DFT results

methylated amorphous SiO2 with 2.8 Si-CH3/nm² and 1.4 OH/nm² (model of SiOCH), RuO4 adsorbed on a full inhibitor layer of pivalic acid (bound by tBuCOOH + OH* → C5H9O2* + H2O; 0.7 per nm²), 1.45 nm² cell | r²SCAN+rVV10 (remark: one patch of a glass that a learned potential made; the slab may have a lower form) | shortest distance from the molecule's Ru to the surface's O 3.28 Å | height of the precursor's Ru above the undisturbed layer's top heavy atom -3.2 Å | net Bader charge of the adsorbed molecule -0.05 e